Calculated properties

crystal; space group; case; functional; remark; result
InN; P63mc; wurtzite structure, in tension along [2-1-10], other stresses relaxed; DFT (r2SCAN); -; "volume change at 15% tensile strain 2.5 %; volume change at 17.5% tensile strain 2.1 %; volume change at 18.7% tensile strain 1.1 %; volume change at 20% tensile strain 0.1 %"
Co; P63/mmc; in hydrostatic tension; DFT (PBEsol); past the first instability in PBEsol; dilatation (V − V_0)/V_0 at mean linear strain ε_m = 20% 72.8 %
vanadium mononitride; Fm-3m, #225; in tension along [100], other stresses relaxed; DFT (r2SCAN); "in r2SCAN the structure is unstable, or nearly so, even before it's strained; run without spin, though a magnetic state lies lower at the highest stress"; "volume change at 15% tensile strain 9.4 %; volume change at 17.5% tensile strain 11.0 %; volume change at 20% tensile strain 12.8 %"
boron arsenide; F-43m, #216; under a constant hydrostatic pressure of 8 GPa, in tension along [100], other stresses relaxed, stress and strain counted from the hydrostatic state; DFT (r2SCAN); -; "volume change at 1% tensile strain 0.6 %; volume change at 2.5% tensile strain 1.4 %; volume change at 5% tensile strain 3.0 %; volume change at 7.5% tensile strain 4.7 %; volume change at 10% tensile strain 6.5 %; volume change at 12.5% tensile strain 8.4 %"
ruthenium monosilicide; Pm-3m, #221; under a constant hydrostatic pressure of 8 GPa, in tension along [111], other stresses relaxed, stress and strain counted from the hydrostatic state; DFT (r2SCAN); past the first instability in r2SCAN; "volume change at 10% tensile strain 3.8 %; volume change at 12.5% tensile strain 4.8 %; volume change at 15% tensile strain 5.9 %; volume change at 17.5% tensile strain 6.8 %; volume change at 20% tensile strain 7.8 %; volume change at 22.5% tensile strain 8.8 %"
indium(III) phosphide; F-43m, #216; ordered substitutional alloy with Ge occupying 1/8 of the In sites, neutral In7GeP8 cell of symmetry F-43m, in shear on (111) along [11-2], other stresses relaxed; DFT (r2SCAN); -; "ΔV/V_0 at shear strain γ = 21% -2.3 %; ΔV/V_0 at shear strain γ = 24.5% -3.1 %; ΔV/V_0 at shear strain γ = 28% -3.9 %; ΔV/V_0 at shear strain γ = 31.5% -4.7 %; ΔV/V_0 at shear strain γ = 35% -5.7 %; ΔV/V_0 at shear strain γ = 38.5% -6.7 %"
silicon; Fd-3m, #227; ordered substitutional alloy with N occupying 1/16 of the Si sites, neutral Si15N cell of symmetry R3m, in tension along [111], other stresses relaxed; DFT (r2SCAN); "run without spin, though a magnetic state lies lower at the highest stress; the cell distorts with no load, and only one orientation of that was followed"; "volume change at 1% tensile strain 0.7 %; volume change at 2.5% tensile strain 1.8 %; volume change at 5% tensile strain 3.6 %; volume change at 7.5% tensile strain 5.5 %; volume change at 10% tensile strain 7.5 %; volume change at 12.5% tensile strain 9.6 %"
Ni3Al; Pm-3m; L12 structure, in tension along [111], other stresses relaxed; DFT (PBEsol); past the first instability in PBEsol; "volume change at 12.5% tensile strain 8.5 %; volume change at 15% tensile strain 10.3 %; volume change at 17.5% tensile strain 12.2 %; volume change at 20% tensile strain 14.2 %; volume change at 22.5% tensile strain 16.2 %; volume change at 25% tensile strain 18.3 %"
nickel; Fm-3m, #225; in tension along [100], other stresses relaxed; DFT (PBEsol); -; "volume change at 1% tensile strain 0.3 %; volume change at 2.5% tensile strain 0.8 %; volume change at 5% tensile strain 1.7 %; volume change at 7.5% tensile strain 2.7 %; volume change at 10% tensile strain 3.9 %; volume change at 12.5% tensile strain 5.1 %"
cadmium selenide; F-43m, #216; in shear on (111) along [11-2], other stresses relaxed; DFT (r2SCAN); -; "ΔV/V_0 at shear strain γ = 42% -7.5 %; ΔV/V_0 at shear strain γ = 45.5% -8.8 %; ΔV/V_0 at shear strain γ = 47.2% -9.4 %; ΔV/V_0 at shear strain γ = 49% -10.1 %"
copper; Fm-3m, #225; ordered substitutional alloy with W occupying 1/16 of the Cu sites, neutral Cu15W cell of symmetry Im-3m, in tension along [110], other stresses relaxed; DFT (r2SCAN); -; "volume change at 8.1% tensile strain 1.2 %; volume change at 8.8% tensile strain 1.2 %; volume change at 10% tensile strain 1.0 %"
molybdenum disilicide; P6_222, #180; C40 structure, in tension along [2-1-10], other stresses relaxed; DFT (r2SCAN); treated as a metal, though r2SCAN gives it a small gap; "volume change at 1% tensile strain 0.6 %; volume change at 2.5% tensile strain 1.6 %; volume change at 5% tensile strain 3.3 %; volume change at 7.5% tensile strain 5.0 %; volume change at 10% tensile strain 6.8 %; volume change at 12.5% tensile strain 8.6 %"
metallic rhodium; Fm-3m, #225; in compression along [110], other stresses relaxed; DFT (r2SCAN); -; "dilatation ΔV/V_0 at an applied compressive strain of 0.8% -0.4 %; dilatation ΔV/V_0 at an applied compressive strain of 2% -1.0 %; dilatation ΔV/V_0 at an applied compressive strain of 4% -2.1 %; dilatation ΔV/V_0 at an applied compressive strain of 6% -3.1 %; dilatation ΔV/V_0 at an applied compressive strain of 8% -4.0 %; dilatation ΔV/V_0 at an applied compressive strain of 10% -4.8 %"
scandium mononitride; Fm-3m, #225; in tension along [111], other stresses relaxed; DFT (r2SCAN); -; "volume change at 1% tensile strain 0.7 %; volume change at 2.5% tensile strain 1.7 %; volume change at 5% tensile strain 3.6 %; volume change at 7.5% tensile strain 5.5 %"
hafnium dioxide; Pca2_1, #29; polar orthorhombic structure, axes b < c < a, in tension along [001], other stresses relaxed; DFT (r2SCAN); -; "volume change at 9.4% tensile strain 4.7 %; volume change at 9.7% tensile strain 4.8 %; volume change at 10% tensile strain 4.8 %"
NbAl3; I4/mmm; D022 structure, in tension along [101], other stresses relaxed; DFT (r2SCAN); -; "volume change at 15% tensile strain 9.8 %; volume change at 17.5% tensile strain 10.9 %; volume change at 20% tensile strain 11.7 %"
ruthenium metal; P6_3/mmc, #194; ordered substitutional alloy with Co occupying 1/16 of the Ru sites, neutral Ru15Co cell of symmetry P-6m2, in tension along [0001], other stresses relaxed; DFT (r2SCAN); -; "volume change at 1% tensile strain 0.5 %; volume change at 2.5% tensile strain 1.4 %; volume change at 5% tensile strain 3.0 %; volume change at 7.5% tensile strain 4.6 %; volume change at 8.8% tensile strain 5.5 %; volume change at 9.3% tensile strain 5.8 %"
aluminum arsenide; F-43m, #216; under a constant hydrostatic tension of 2 GPa, in shear on (111) along [11-2], other stresses relaxed, stress and strain counted from the hydrostatic state; DFT (r2SCAN); -; "ΔV/V_0 at shear strain γ = 42% -6.2 %; ΔV/V_0 at shear strain γ = 45.5% -7.5 %; ΔV/V_0 at shear strain γ = 49% -8.8 %; ΔV/V_0 at shear strain γ = 52.5% -10.2 %"
zinc(II) oxide; P6_3mc, #186; wurtzite structure, in biaxial tension in (0001), equal strains in the plane, free along its normal; DFT (r2SCAN); -; "ΔV/V_0 at 6.5% biaxial strain 2.9 %; ΔV/V_0 at 7% biaxial strain -3.5 %; ΔV/V_0 at 8% biaxial strain -2.8 %"
Be; P63/mmc; in tension along [0001], other stresses relaxed; DFT (r2SCAN); -; "volume change at 1% tensile strain 1.0 %; volume change at 2.5% tensile strain 2.6 %; volume change at 5% tensile strain 5.0 %; volume change at 7.5% tensile strain 7.0 %; volume change at 10% tensile strain 8.9 %; volume change at 12.5% tensile strain 10.5 %"
palladium monosilicide; Pnma, #62; MnP-type structure, axes b < a < c, in shear on (001) along [010], other stresses relaxed; DFT (r2SCAN); the structure may change to another form before the highest stress; "ΔV/V_0 at shear strain γ = 11.4% 0.5 %; ΔV/V_0 at shear strain γ = 12.2% 0.6 %; ΔV/V_0 at shear strain γ = 14% 0.7 %"
SiO2; P41212; α-cristobalite structure, in tension along [001], other stresses relaxed; DFT (r2SCAN); past the first instability in r2SCAN; "volume change at 45% tensile strain 27.7 %; volume change at 47.5% tensile strain 29.0 %; volume change at 50% tensile strain 30.4 %; volume change at 51.2% tensile strain 31.1 %"
tungsten; Im-3m, #229; ordered substitutional alloy with P occupying 1/16 of the W sites, neutral W15P cell of symmetry Pm-3m, in tension along [100], other stresses relaxed; DFT (r2SCAN); -; "volume change at 1% tensile strain 0.4 %; volume change at 2.5% tensile strain 1.0 %; volume change at 5% tensile strain 1.8 %; volume change at 7.5% tensile strain 2.6 %; volume change at 10% tensile strain 3.4 %; volume change at 12.5% tensile strain 3.9 %"
rhodium aluminide; Pm-3m, #221; in tension along [100], other stresses relaxed; DFT (r2SCAN); past the first instability in r2SCAN; "volume change at 57.5% tensile strain 24.0 %; volume change at 60% tensile strain 25.3 %; volume change at 62.5% tensile strain 26.6 %"